According to LDA, the neutral point defect V_{Ta} (14-fold site) in a sheet of SeTa2 (simulation box of 54 atoms) has a DOS near EF (about ±0.4 eV) of 0.598 states/eV per atom.